First-principles data

We ran HSE06 hybrid DFT on interstitial O near the interface of SiO2 on Si(110) (3.2 Å into the amorphous SiO2 from interface 1, bonded to 2 Si at charge 0, bonded to 1 H + 1 Si at charge -2) (remark: one site in one model; one charge is only metastable; its rebonding leaves an atom further out short of a bond; this method missed its lab check) and found that its transition level above valence band of Si (0/-1) is 1.81 eV, its transition level below conduction band of Si (0/-1) is -0.69 eV, its transition level above valence band of amorphous SiO2 (0/-1) is 5.35 eV and its transition level below conduction band of amorphous SiO2 (0/-1) is 2.12 eV.
We ran TASK on near-interface O interstitial in Al₂O₃/Si(001) (depth 1.9 Å into Si measured from interface 2, the lower Si(001) face facing Al₂O₃, 2 Si bonding partners at charge 0, 2 Si at charge -2) (remark: one site in one model; a metastable level in HSE06; its rebonding leaves an atom further out short of a bond; its depth differs with its charge; the same calculation in HSE06 missed its lab check) and found that its transition level above valence band of Si (0/-1) is 0.72 eV.
When a silicon vacancy (V_Si) in the vicinity of the Si(001)-Si₄O₅N₂ interface (d = 1.0 Å into Si from interface 1, site coordinated by 1 O and 3 Si atoms) is calculated with r2SCAN meta-GGA (remark: one site in one model; the same calculation in HSE06 missed its lab check), the transition level above valence band of Si (+1/0) is 0.17 eV.
When near-interface H interstitial in Si₃N₄/Si(111) (0.6 Å inside a-Si₃N₄ from interface 1, coordinated by 1 N (q = +1) or 1 Si (q = -1)) is calculated with TASK (remark: one site in one model; one charge is only metastable; its depth differs with its charge; the same calculation in HSE06 missed its lab check), the transition level above valence band of Si (+1/-1) is 1.39 eV.
When an O vacancy with added NH near the interface of HfO2 on Si(001) (0.3 Å into the amorphous HfO2 from interface 1, the upper (001) face of Si against HfO2) is calculated with TASK (remark: one site in one model; the passivant doesn't stay bonded at the defect; includes a wider rearrangement of the stack; its depth differs with its charge; the same calculation in HSE06 missed its lab check), the transition level above valence band of Si (+2/0) is 0.56 eV.
When an O vacancy near the interface of HfO2/SiO2 on Si(110) (1.9 Å into the amorphous SiO2 from interface 1, the upper (110) face of Si against SiO2, at a site bonded to 2 Si) is calculated with HISS (remark: one site in one model; a metastable level in HSE06; a nearby site is lower; a lower state of another sort isn't counted; the defect moves or rebonds away from this site; not converged with the cell's size; the same calculation in HSE06 missed its lab check), the transition level above valence band of Si (+2/+1) is 0.66 eV.
We ran HISS on a silicon vacancy (V_Si) in the vicinity of the Si(001)-Si₂N₂O interface (depth in Si = 3.5 Å, relative to interface 1) (remark: one site in one model; one charge is only metastable; the same calculation in HSE06 missed its lab check) and found that its transition level above valence band of Si (-2/-3) is 1.99 eV.
When Si on Hf's site near the interface of Hf0.5Zr0.5O2/SiO2 on Si(001) (0.8 Å into the amorphous SiO2 from interface 2, the first interface of SiO2 with Hf0.5Zr0.5O2, at a site bonded to 5 O) is calculated with TASK (remark: one site in one model; a metastable level in HSE06; the same calculation in HSE06 missed its lab check), the transition level above valence band of Si (-1/-2) is 0.95 eV.
We ran HISS on V_O near an interface of ZrO₂/SiO₂/Si(001) (in amorphous ZrO₂, 3.7 Å away from interface 3, which is the second interface between SiO₂ and ZrO₂, with 3 bonds to Zr) (remark: one site in one model; a metastable level in HSE06; the same calculation in HSE06 missed its lab check) and found that its transition level above valence band of Si (+1/0) is 0.74 eV.